A neutral aluminum monovacancy (VAl) (next to 6 Al, 2 Pt, 2 Rh and 4 Ru) in RuRhPtAl3 (space group Amm2, no. 38) (24-atom supercell) was studied in HSE06, where its density of states N(E) averaged over approximately E_F ± 0.4 eV equals 0.167 states/eV per atom.
A neutral tungsten monovacancy (v_W) in V3W (space group Fm-3m, no. 225) (32-atom supercell) was studied in PBEsol, where its density of states N(E) averaged over approximately E_F ± 0.4 eV equals 1.339 states/eV per atom.
Within r2SCAN, a neutral copper monovacancy (VCu) (site 1 of 2) in TiCu3S4 (space group I-42m, no. 121) (32-atom supercell) is found to have a density of states N(E) averaged over approximately E_F ± 0.4 eV of 0.731 states/eV per atom.
Within HSE06, Sr2CaInN (space group P4/mmm, no. 123) is found to have a density of states N(E) averaged over approximately E_F ± 0.4 eV of 0.650 states/eV per atom.
A manganese-on-nickel substitution (MnNi) in WNiAl2 (space group Fm-3m, no. 225) (25% Mn-doped) was studied in LDA, where its density of states N(E) averaged over approximately E_F ± 0.4 eV equals 0.815 states/eV per atom, its spin polarisation near the Fermi level equals 0.21 % and its largest local magnetic moment (spin contribution) equals 2.408 μ_B.
A gold-on-copper substitution (AuCu) (site 2 of 2) in MgCu2Zn10 (space group P-1, no. 2) (1 in every 4 substituted) was studied in HSE06, where its density of states N(E) averaged over approximately E_F ± 0.4 eV equals 0.235 states/eV per atom.
A zirconium-on-calcium substitution (ZrCa) in SrCa3Rh (space group R-3m, no. 166) (1 in every 21 substituted) was studied in HISS, where its density of states N(E) averaged over approximately E_F ± 0.4 eV equals 0.609 states/eV per atom.
Al substituting for Ge in BaAu3Ge (space group C2/m) (1 in 6) was studied in WC, where its density of states N(E) averaged over approximately E_F ± 0.4 eV equals 0.364 states/eV per atom.
Within rev-vdW-DF2, a neutral gold interstitial (Au_i) in ordered AuIn0.5Al1.5 (space group P-4m2, no. 115) (24-atom supercell) is found to have a density of states N(E) averaged over approximately E_F ± 0.4 eV of 0.262 states/eV per atom.
Within HSE06, Bi substituting for Mo (site 3 of 3) in Mo7CrN8 (space group P3m1) (1 in 14) is found to have a density of states N(E) averaged over approximately E_F ± 0.4 eV of 0.222 states/eV per atom, a spin polarisation near the Fermi level of -44.34 %, a M_tot per cell of 3.752 μ_B and a largest local magnetic moment (spin contribution) of 2.368 μ_B.
Within r2SCAN+rVV10, a neutral hafnium monovacancy (VHf) in HfTiMoNi (space group F-43m, no. 216) (32-atom supercell) is found to have a density of states N(E) averaged over approximately E_F ± 0.4 eV of 0.735 states/eV per atom.
Si4C3Sn (space group R3m, no. 160) was studied in r2SCAN, where its density of states N(E) averaged over approximately E_F ± 0.4 eV equals 0.104 states/eV per atom.